Computed values

- Sr₆TaO₈ (Fm-3m, cubic): r²SCAN DOS within ~0.4 eV of EF 0.289 states/eV per atom
- YNiAl₃ (Pnma, orthorhombic), +1.5% strain along [010], no Poisson relaxation: r²SCAN DOS within ~0.4 eV of EF 0.420 states/eV per atom, strain energy Es 2.362 meV/atom, uniaxial tensile stress (negative in compression) 2.873 GPa
- TaV₃Co₄Si₄ (Pm, monoclinic): r²SCAN DOS within ~0.4 eV of EF 0.583 states/eV per atom
- Pt₃ZrTeSe₇ (P3m1, trigonal), at 1.5 gigapascals: mBEEF DOS within ~0.4 eV of EF 0.255 states/eV per atom
- Zn₃SeTe₂ (C2/c, monoclinic): r²SCAN DOS within ~0.4 eV of EF 0.270 states/eV per atom
- Ca₃Ag₂Sn₂As₄ (P-3m1, trigonal), +1% biaxial strain parallel to (0001), zero out-of-plane strain: rev-vdW-DF2 DOS within ~0.4 eV of EF 0.161 states/eV per atom, strain energy Es 2.015 meV/atom, ⟨σ∥⟩ (tension positive) 1.433 GPa
- V₃Si (I-4, tetragonal), at the lattice parameters of Nb₃Si: r²SCAN DOS within ~0.4 eV of EF 1.095 states/eV per atom
- MnNiCd6 (I4/mmm), at 12 GPa: GGA-PBEsol DOS within ~0.4 eV of EF 0.435 states/eV per atom, maximum local spin moment 3.089 μB
- Sn3Te4 (P21/c): rVV10 DOS within ~0.4 eV of EF 0.563 states/eV per atom, Hill shear modulus 13.23 GPa, aggregate Young's modulus Y (VRH) 34.75 GPa, ν_VRH 0.314
- BaLuP₂O₈ (P-3m1, trigonal), -1% (0001) biaxial strain: HSE03+SOC DOS within ~0.4 eV of EF 0.689 states/eV per atom, strain energy Es 1.349 meV/atom, ⟨σ∥⟩ (tension positive) -1.415 GPa
- La₅Ag₂Sn (I4/mcm, tetragonal): SCAN+rVV10 DOS within ~0.4 eV of EF 1.163 states/eV per atom
- CoPd₂IrGe₈ (C2, monoclinic), at 6 gigapascals: r²SCAN DOS within ~0.4 eV of EF 0.272 states/eV per atom